monoclinic sodium lithium zinc oxide (NaLiZnO2) in #12, (100) facet, 21.1 Å film by SCAN+rVV10 (remark: doubtful: it includes the strain energy of another functional's geometry) -> surface energy 0.66 J/m²
orthorhombic CNdPRu2 in #63 by DFT-PBEsol -> net moment 0.64 μB per atom
orthorhombic intermetallic Au2AgIn2 in #59, (100) facet, 9.2 Å film by DFT-HSE06 (remark: doubtful: it includes the strain energy of another functional's geometry) -> surface energy 0.71 J/m²
cubic intermetallic ZrCoNiZn in #216 by MACE-MPA-0 (machine-learned potential) -> bulk modulus 147 GPa
cubic Br6K2S in #225 by DFT-r2SCAN -> volume 30.6 Å³ per atom
La2Te5 in P21/m, P substituting for Te (site 5 of 5), 1 in 20 by MACE-MPA-0 (machine-learned potential) (remark: doubtful: it includes the strain energy of another functional's geometry) -> substitution energy 0.92 eV
orthorhombic silver zinc gallium selenide (AgZn2GaSe4) in #42 by DFT-HSE06 -> mean electron mass 0.12 electron masses
CaPS3 in R-3, neutral P-on-S antisite, 40-atom cell, from the pure elements by rVV10 -> defect formation energy 2.52 eV
monoclinic intermetallic Mn2ZnGa9 in #8, close pair by DFT-HSE06 -> density of states within about 0.4 eV of the Fermi level 0.347 states/eV per atom, spin polarisation near the Fermi level -32.20 %, net spin moment of the cell 12.4 μB, largest spin moment on one atom 3.372 μB
Au3Cu2Ge in P4/mmm, (110) surface, 4.4 Å film by DFT-HSE06 (remark: doubtful: it includes the strain energy of another functional's geometry) -> surface energy 0.84 J/m²
CrB-type YGe in Cmcm, (110) surface, 3.9 Å film by HSE12s+SOC -> calculated band gap 0.00 eV [lab value: bulk YGe (Cmcm): band gap = 0 eV (metallic, no gap)]
Y4PtIn3, (110) film, about 10 Å thick (on the ordered crystal's own axes), with Sc for the outermost Y by DFT-PBEsol -> work function 3.80 eV
monoclinic BrIK in #12 by MACE-MPA-0 (machine-learned potential) -> bulk modulus 10 GPa
tetragonal intermetallic YZn2Ga2 in #139, (100) facet, 12.1 Å film by vdW-DF3-opt2 -> work function 4.28 eV
orthorhombic intermetallic V2FePt3 in #65, (010) facet, 22.6 Å film by r2SCAN+rVV10 (remark: not the ground state; doubtful) -> density of states within about 0.2 eV of the Fermi level 0.790 states/eV per atom, spin polarisation near the Fermi level 13.45 %, largest spin moment on one atom 3.159 μB
Cu5CoPt2Ni6 in Cm by DFT-PBEsol -> net moment 0.36 μB per atom
orthorhombic intermetallic VPd5 in #65, (010) facet, 17.1 Å film by DFT-HSE06 (remark: doubtful) -> work function 4.84 eV
PdSnS in P213 by DFT-PBEsol (remark: doubtful: the gap is so narrow that the bands may be crossed or inverted) -> calculated smallest direct gap 0.410 eV
orthorhombic calcium tetraboride (CaB4) in #62 by MACE-MPA-0 (machine-learned potential) -> volume 9.8 Å³ per atom
monoclinic As2Ga3In3Sb4 in #8, neutral arsenic vacancy (next to 3 Ga and 1 In), 36-atom cell by DFT-HSE06 -> calculated gap between filled and empty levels 0.000 eV
BeCd2O3 in Cmc21, (110) surface, 5.0 Å film by DFT-HSE06 -> surface energy 1.14 J/m²
tetragonal intermetallic RhNi3Al4 in #123, manganese incorporated on the nickel sublattice (site 1 of 2), 1 in 12 by optB88-vdW -> density of states within about 0.4 eV of the Fermi level 0.477 states/eV per atom
tetragonal C2Ge3 in #119, indium incorporated on the germanium sublattice (site 1 of 4), 16.7% In by r2SCAN+SOC -> density of states within about 0.4 eV of the Fermi level 0.156 states/eV per atom
palmierite-type strontium orthovanadate, phosphorus incorporated on the oxygen sublattice (5-fold site), 1 in 32 by DFT-HSE06 -> lattice constant a 5.819 Å, lattice constant c 19.97 Å, mean distance from the doped site to its nearest neighbour 2.228 Å, change in volume per atom 4.188 %
zirconium oxide (Zr3O2), (10-11)-cut slab, about 12 Å thick by DFT-r2SCAN -> density of states within about 0.2 eV of the Fermi level 0.489 states/eV per atom
B19 AuTi in #51, (100) facet, 13.8 Å film by DFT-PBEsol -> density of states within about 0.2 eV of the Fermi level 1.183 states/eV per atom, spin polarisation near the Fermi level 1.31 %, largest spin moment on one atom 0.753 μB
tetragonal intermetallic Mg5Ni in #123 by DFT (LDA) (remark: doubtful: it includes the strain energy of another functional's geometry) -> energy of formation -0.03 eV per atom
rhombohedral rubidium europium sulfide (RbEuS2) in #166, (11-20) facet, 6.2 Å film by DFT-HSE06 (remark: doubtful) -> electron affinity 3.74 eV
ZrSi2 in C2/c, Sb substituting for Si (next to 2 Si and 6 Zr), 1 in 20 by r2SCAN+SOC -> density of states within about 0.4 eV of the Fermi level 0.294 states/eV per atom
monoclinic divanadium trioxide (V2O3) in #12, (100) facet, 19.9 Å film by BLYP -> work function 4.59 eV [lab value: V2O3 (R-3c): work function = 4.9 eV (photoemission spectroscopy)]
cubic hafnium ruthenium carbide (Hf2Ru6C) in #225, (111) facet, 4.6 Å film by DFT-PBEsol -> work function 4.82 eV
monoclinic gallium aluminum phosphide (Ga2AlP3) in #9, (010) facet, 11.6 Å film by DFT (LDA) -> calculated smallest direct gap 1.702 eV